Simulation summary

an independent-particle absorption spectrum (r2SCAN, shifted to HSE06's gap) predicts that Al3BC3 in #194 (gap: HSE06, wavelength: 589, thickness: 500) has a calculated optical absorption edge minus bandgap of 1.30 eV, a RI at 589 nm of 2.53 and a birefringence at a wavelength of 589 nm of 0.569.

an independent-particle absorption spectrum (r2SCAN, shifted to G0W0's gap) predicts that GaAlSiO5 in P-1 (gap: G0W0, wavelength: 589, thickness: 500) has a calculated optical absorption edge minus bandgap of 0.45 eV, a RI at 589 nm of 1.69 and a birefringence at a wavelength of 589 nm of 0.026.

an independent-particle absorption spectrum (r2SCAN, shifted to G0W0's gap) gives CaLi2O2 in #164 (gap: G0W0, wavelength: 193, thickness: 500) a calculated optical absorption edge minus bandgap of 0.01 eV, a RI at 193 nm of 1.93 and a birefringence at a wavelength of 193 nm of 0.011.

an independent-particle absorption spectrum (r2SCAN+rVV10, shifted to HSE06's gap) predicts that grossite CA2 (gap: HSE06, wavelength: 589, thickness: 500) has a calculated optical absorption edge minus bandgap of 0.35 eV, a polarization anisotropy of the absorption onset of 1.13 eV, an abs. coeff. (589 nm) of 0.00 per μm, a photovoltaic efficiency limit for an absorber thickness of 500 nm of 0.0 %, a RI at 589 nm of 1.62 and a birefringence at a wavelength of 589 nm of 0.022. In experiments on CaAl4O7 (C2/c), the refractive index is 1.64 (single crystal, approximate, 0.4% Nd) and the size of the birefringence is 0.035 (monoclinic, single crystal, at 589 nm).